* a-In–Ga–Zn–O with cation ratio In:Ga:Zn = 3:2:1, O atom (bonded to 2 In, 1 Ga and 1 Zn at 1.94 to 2.53 Å), defect-free quenched configuration #7: r2SCAN with semicore states (remark: such values missed their lab check; a learned potential made the glass) ¹⁷O NMR quadrupolar coupling parameter C_Q 3.22 MHz
* α-cristobalite SiO2(101) with 4.9 single silanols per nm², Al atom (in CH6AlN2; bonded to N and C, and to 2 O of the surface) of the adsorbed product of the step O-AlMe2* + N2H4 → O-AlMe(NHNH2)* + CH4 (earlier: AlMe3 monomer binds at O-H and loses Me as CH4), coverage 0.61 per nm²: r2SCAN ΔSCF on r2SCAN+rVV10 geometries (remark: its lab check passed, but had no case like this; its calibration, in a metal, may not carry over; the product may have lower forms) Al 2p3/2 core ionization energy (relative to the vacuum level of the surface with no adsorbate, calibrated using one experimental peak) 79.60 eV
* a-In–Ga–Zn–O with cation ratio In:Ga:Zn = 3:1:1, O atom (bonded to 3 In; 2.68 Å from the defect) at an O vacancy holding one H (charge +1; as H on metal; the missing O was bonded to 4 In; nearest metals In at 2.1 Å, In at 2.3 Å, In at 2.3 Å, In at 2.5 Å and In at 3.1 Å): r2SCAN (remark: not checked against measurements; a learned potential made the glass; without the cell's charged background, about 0.2 eV higher per unit of positive charge; with the core hole its sign may differ) O 1s binding energy shift in the initial-state approximation, relative to the O mean in the pristine film 0.12 eV, O 1s binding energy shift in the initial-state approximation, relative to the same atom without the defect 0.31 eV
* hafnia (Pca2_1, No. 29), Ti–Zr defect pair (Ti_Hf–Zr_Hf), charge +1, spin 1/2, about C1 symmetry, nucleus: Zr with 7 O at 2.01 to 2.51 Å, part of the defect, 4.68 Å from the atom with the most spin: HSE06 (remark: not checked against measurements; a lower, rearranged state exists; the electron may be partly the host's own) ⁹¹Zr nuclear quadrupole coupling constant (NQCC) -42.5 MHz, EFG asymmetry parameter η 0.55
* sapphire (aluminum oxide), Hf–vacancy defect pair (Hf_Al–V_O), charge 0, spin 1/2, about C1 symmetry, nucleus: Al with 5 O at 1.88 to 2.02 Å, 2.91 Å from the atom with the most spin: PBEsol on HSE06 geometries ²⁷Al nuclear quadrupole coupling constant (NQCC) -5.75 MHz, spin-up minus spin-down electron count in the atom's Voronoi cell 0.105 electrons
* hydrolysis of the Si–O bond in SiF3-OSn(OH)3 (tin silicate cluster model) by water in aqueous solution, associative mechanism, in pure water, 3 extra water molecules treated explicitly: r2SCAN-D4/SMD//B3LYP-D4 (remark: this method missed its lab check; in ωB97M-V/SMD it lies below a neighboring minimum, so is no barrier from that side; includes the metal's uptake of water; the metal may hold too few waters; forms with a further bridge, which can be much lower, were left out) free energy of the hydrogen-transfer transition state TS2 with respect to the isolated reactants at 25 °C -40.8 kJ mol⁻¹
* As-substituted ZnO (P63mc, Zn-site dopant fraction 2.78%, dopant concentration 1.2×10²¹ cm⁻³), neutral dopants repeated periodically, r2SCAN lattice constants of the undoped host, site symmetry m (Cs), SOC neglected: LAK on r2SCAN geometries (remark: the same calculation in HSE06 missed its lab check; another form is close in energy, and other methods may prefer it) theoretical ΔEg (undoped host, same electron density, jellium background) -0.009 eV, upward shift of the absorption onset energy (pristine host, same electron density, uniform neutralising background) 1.313 eV, electron optical mass in the jellium-doped pure host at equal carrier density 0.469 m_e, unscreened free-carrier plasma energy of the undoped crystal with as many electrons and a uniform neutralising background 1.86 eV
* N2H4(ads) on CO-precovered Mo(110) with a CO areal density of 7.1 × 10^14 cm⁻², surface cell area 1.12 nm²: r2SCAN+rVV10//rev-vdW-DF2 (remark: the same calculation in rev-vdW-DF2 missed its lab check on clean surfaces) Ead (negative = bound) -2.55 eV, ΔΔE_ads vs. clean surface (positive = weaker binding) -0.68 eV
* baddeleyite (zirconium dioxide), Si–Ta defect pair (Si_Zr–Ta_Zr), charge -1, atom: O with 1 Ta at 2.05 Å and 2 Zr at 2.13 to 2.20 Å, 2.0 Å from the defect: PBEsol ΔSCF on r2SCAN geometries (remark: such values missed their lab check) O 1s core-level shift relative to the same site in the perfect crystal -0.60 eV, ΔEB(O 1s) relative to the perfect-crystal O site average -0.37 eV
* Bi diffusion along the Cu(111)/Ti-terminated TiN(111) coincidence interface, 4:3 heterointerface supercell, azimuthal angle 30°, misfit strain of -2.4% and -2.4% accommodated in TiN: r2SCAN (remark: this method missed its lab check; an idealized interface) Ea along [-101], with any defect formation energy included 0.87 eV, Ea along [1-21], with any defect formation energy included 0.87 eV, change in diffusion activation energy from bulk to boundary (direction of lowest activation energy) -0.59 eV, difference between grain-boundary and bulk activation energies plus segregation energy (lowest-barrier direction) -0.99 eV
* In-N bond-breaking step in wet etching of InN (modeled by the InF2(H2O)-NHIn(OH)2(H2O) cluster) by liquid water, hydrolysis in pure water, 3 additional explicit water molecules: PBE0-D3(BJ)/SMD//B3LYP-D4 (remark: this method missed its lab check; includes the metal's uptake of water; the metal may hold too few waters; forms with a further bridge, which can be much lower, were left out) ΔG of the reactant complex vs. separated reactants (25 °C) -41.8 kJ mol⁻¹, TS Gibbs energy relative to the separated reactants at 25 °C (In-N breaks, H transfers) 20.7 kJ mol⁻¹, Gibbs free energy change from the separated reactants to the product complex at 25 °C -45.4 kJ mol⁻¹
* otherwise H-terminated Ge(001)-(2×1), reaction SiH2CH3* + H* → SiH2* + CH4(g) (elimination from an adsorbed fragment; the group's CH3 leaves with the other site's H) at neighbouring atoms of two dimers in one row (Ge-SiH2CH3 and Ge-H), 2.56 nm² surface cell: r2SCAN+rVV10 (remark: not checked against measurements) reaction energy to the separated products at the best site found 0.85 eV
* clean 4H-SiC(11-20) surface, surface Si atom (bonded to 3 C, and to N of the adsorbate; level with the adsorbate-free surface's top heavy atom) beside intact adsorbed pyridine, adsorbed at a surface density of 0.93 × 10¹⁴ per cm²: r2SCAN on r2SCAN+rVV10 geometries Bader atomic charge q(Si) in the electronic ground state 2.87 e, Bader charge on Si in the core-hole state, including the charge of the hole 2.17 e
* the reaction Al(C2H5)3* → Al(C2H5)2* + C2H5* on Al/Ir-terminated IrAl(110) precovered with 2.9 PF3 per nm², 1.02 nm² cell: rev-vdW-DF2 (remark: the barrier may be far too high, as the path may not begin at the reactant's lowest pose; the saddle has no imaginary mode on a rigid slab) dTS(Al-C), breaking bond 2.11 Å, Q_ads^TS (Bader, net) 0.27 e, zero-point energy correction to the forward activation energy -0.03 eV
* amorphous gallium zinc oxide with an atomic Ga:Zn ratio of 1:1, O atom (neighbours Ga at 1.93 Å (which has 4 O), Zn at 1.94 Å (4 O), Ga at 2.00 Å (3 O), Zn at 2.07 Å (4 O); 1.7 Å from the defect) at an O vacancy (charge 0; the missing O was bonded to 2 Ga and 1 Zn; nearest metals Ga at 1.4 Å, Zn at 1.8 Å, Ga at 2.0 Å, Zn at 3.1 Å and Zn at 3.2 Å), broadening width 1 eV, energies corrected to reproduce the experimental peak in ZnO: r2SCAN with half a core hole (remark: such values missed their lab check; a learned potential made the glass) rising-edge energy at 0.25 Mb in the O K-edge absorption spectrum 532.41 eV, O K-edge XAS intensity-weighted average energy (IWAE, 528–548 eV) 539.30 eV, position of the 1st of 4 absorption peaks at the O K edge 533.9 eV, O K-edge XAS peak position (peak 2 of 4) 536.5 eV, energy position of peak 3 of 4 in the O K-edge absorption spectrum 539.5 eV, O K-edge XANES peak energy (peak 4 of 4) 541.8 eV
* the reaction HCl* → Cl* + H* on Al/Rh-terminated RhAl(110) precovered with 8.9 O per nm², 1.01 nm² cell: harmonic transition-state theory on r2SCAN+rVV10//rev-vdW-DF2 (remark: the same calculation in rev-vdW-DF2 missed its lab check on clean surfaces' barriers; the surface itself rearranges; an adsorbed state may be short-lived; only a state on top of the layer, and a chemisorbed one may have been missed; the saddle has no imaginary mode on a rigid slab; may include a further rebuilding of the surface) log10 kf(200 °C) in s⁻¹ 13.0, log10 kf(300 °C) in s⁻¹ 12.9, log10 kf(400 °C) in s⁻¹ 12.8
* Al7BN8 (Cm, No. 8), Re on the B site, ordered alloy: r2SCAN d_min(Re–N), q = +4 1.83 Å, magnitude of the Re displacement from its lattice site for defect charge +4 0.13 Å, d_min(Re–N), q = +3 1.86 Å, magnitude of the Re displacement from its lattice site for defect charge +3 0.18 Å, d_min(Re–N), q = +2 1.92 Å, magnitude of the Re displacement from its lattice site for defect charge +2 0.23 Å
* β-Si3N4 (P63/m), Bi on Si's site, charge 0, spin 1/2, about Cs symmetry, nucleus: N with 2 Si at 1.70 Å and 1 Bi at 2.09 Å, 3.32 Å from the atom with the most spin: HSE06 (remark: this charge is never the stable one) ¹⁴N isotropic hyperfine coupling constant 35.7 MHz, ¹⁴N anisotropic hyperfine constant b (A∥ = a + 2b) 4.84 MHz, CQ(¹⁴N) -2.61 MHz, EFG asymmetry parameter η 0.28, spin-up minus spin-down electron count in the atom's Voronoi cell 0.087 electrons, l = 0 projected spin population in the atom's PAW sphere 0.012 electrons
* gas-phase conversion of Co(CH2CHCH2)(CO)3 to Co(OOH)(CO)3 via protonolysis by H2O2 with release of CH3CHCH2: PBE0-D3(BJ)//ωB97X-D3(BJ) (remark: the same calculation in ωB97M-V missed its lab check on activation energies) enthalpy of activation at 298 K (singlet pathway, from separated reactants) 79.6 kJ mol⁻¹
* wurtzite ZnO with substitutional Li on 8.33% of cations, charge-compensated by O vacancies on 4.17% of the O sublattice, fully relaxed Zn44Li4O46 supercell, one special quasi-random structure: HSE06 on r2SCAN+rVV10 geometries (remark: this method missed its lab check) theoretical band gap (counting any defect levels) 2.5 eV
* an N dangling bond (backed by three Ga) near the interface of SiO2 on the polar faces of Al0.25Ga0.75N, 1.0 Å into the Al0.25Ga0.75N from interface 2, the N face, (000-1), of Al0.25Ga0.75N against SiO2, total charge 0, reaction: N-H + H′2 → N-H′ + HH′: HSE06 (remark: one path at one site in one model; not checked against measurements) energy of the reaction's starting structure, taking the isolated uncharged passivated site plus H2 in vacuum as zero 0.01 eV, saddle-point energy measured from the neutral passivated site and a gas-phase H2 molecule at infinite separation 3.47 eV, energy of the final configuration relative to an isolated uncharged passivated centre and one H2 molecule in vacuum 0.01 eV
* saturated GaN(10-10) with one Ga–NH2 bond per topmost Ga and one N–H bond per topmost N, band of the Ga-N stretch of NH bonded to Ga and Hf (mixed with the Ga-N stretch of NH2 bonded to Ga and Hf; one mode per cell) at the reacting site after the step N-H* + HfCl4 → N-HfCl3* + HCl, cell area 1.0 nm²: PBEsol (remark: not checked against measurements; the product may have lower forms; rough, from few k-points) per-cell infrared absorption intensity summed over x and y in the surface plane 33 km/mol
* clean anatase-TiO2(101) slab, surface Ti atom (bonded to 5 O, and to N of the adsorbate; 0.7 Å below the adsorbate-free surface's top heavy atom) beside intact adsorbed NH3, adsorbed at a surface density of 0.86 × 10¹⁴ per cm²: r2SCAN ΔSCF on r2SCAN+rVV10 geometries (remark: its calibration, in a metal, may not carry over; less sure for a transition metal in a compound) Ti 2p3/2 core ionization energy (relative to the vacuum level of the surface with no adsorbate, calibrated using one experimental peak) 463.43 eV
* Zn diffusion along the Σ13 (31-40)[0001] symmetric tilt grain boundary in hcp Ru: RPBE (remark: the same calculation in r2SCAN missed its lab check) ΔE_seg (reference: most stable solute site in bulk Ru, negative = segregation favored) -0.68 eV
* silicon (Fd-3m, No. 227), Mg substituting for Si at the 90° Shockley partial, Burgers vector 1/6⟨112⟩, line along ⟨110⟩, glide plane (111), core structure: glide set, with the single-period reconstruction, one defect per 15.4 Å of line: dielectric-dependent r2SCAN hybrid on r2SCAN geometries (remark: the same calculation in r2SCAN missed its lab check) defect–dislocation binding energy at midgap EF, q = 0 at the core and q = -1 in the bulk, positive for attraction 1.47 eV
* N2H4 adsorbed on a free monolayer of MoS2, with one top S in 16 missing, coverage 0.72 per nm², intact: r2SCAN+rVV10 surface deformation energy 0.34 eV, deformation energy of the adsorbate 0.15 eV, adsorbate-slab interaction energy, excluding deformation energies -0.93 eV, adsorption energy contribution from nonlocal vdW correlation -0.27 eV, ΔZPVE upon adsorption 0.07 eV, highest harmonic wavenumber of the adsorbate 3509 cm^-1
* HfZrO4 (Pc), Mg on Hf's site next to Ta on Hf's site, polar orthorhombic phase, Hf and Zr in alternate (001) planes, charge -2, spin 1/2, about C1 symmetry, nucleus: O with 1 Ta at 2.01 Å and 2 Zr at 2.07 to 2.15 Å, 2.01 Å from the atom with the most spin: PBEsol on HSE06 geometries (remark: the sign means little, as η is near 1) nuclear quadrupole coupling constant of ¹⁷O 1.16 MHz
* aluminum nitride, Co on the Al site, charge +1, spin 5/2, about C3v symmetry, nucleus: Al with 4 N at 1.88 to 1.94 Å, 3.1 Å from the atom with the most spin, mean of 3 alike: PBEsol on HSE06 geometries ²⁷Al nuclear quadrupole coupling constant (NQCC) 6.19 MHz, spin-up minus spin-down electron count in the atom's Voronoi cell 0.017 electrons
* diamond (carbon), W at a substitutional site, charge -1, spin 1/2, about D2d symmetry, nucleus: C with 4 C at 1.53 to 1.55 Å, 4.38 Å from the atom with the most spin, mean of 4 alike: DD-PBE0 on HSE06 geometries isotropic HFCC for ¹³C 3.70 MHz, anisotropic ¹³C HFC A_aniso (A∥ = A_iso + 2A_aniso) 0.25 MHz, spin-up minus spin-down electron count in the atom's Voronoi cell 0.001 electrons
* HF-mediated Sc–N bond scission in the ScN model cluster Sc(OH)F(H2O)-NHSc(OH)2(H2O) in water, pathway with the entering group first bound to the metal, at 1 M etchant with 3 more explicit waters: r2SCAN-D4/SMD//B3LYP-D4 (remark: this method missed its lab check; includes the metal's uptake of water; the metal may hold too few waters; forms with a further bridge, which can be much lower, were left out) ΔG of the reactant complex vs. separated reactants (25 °C) -99.0 kJ mol⁻¹, Gibbs free energy of the first transition state (Sc-F bond formation) relative to the separated reactants at 25 °C -74.7 kJ mol⁻¹, Gibbs free energy change from the separated reactants to the bond-intact intermediate bearing a new non-water ligand on the metal center at 25 °C -124.1 kJ mol⁻¹, ΔG‡ of the second TS (Sc–N scission with H transfer, 25 °C) measured from the separated reactants -85.0 kJ mol⁻¹, Gibbs free energy change from the separated reactants to the product complex at 25 °C -187.8 kJ mol⁻¹
* the reaction Al(N(CH3)2)F2* → AlF2* + N(CH3)2* on Al-terminated D023-ZrAl3(110): RPBE//rev-vdW-DF2 (remark: this method puts whole depositions too far uphill) energy of reaction with all species adsorbed separately 0.00 eV
* clean (110) surface of tungsten, band of the C-C stretch of CH3 bonded to C (mixed with the rock of CH3 bonded to C; skeletal bend at S bonded to C and three W; one mode per cell) at the reacting site after the step EtSH → SEt* + H* (EtSH dissociates at a bond to H), cell area 1.1 nm²: PBEsol (remark: not checked against measurements; the product may have lower forms) infrared band strength per cell for out-of-plane polarisation 0.5 km/mol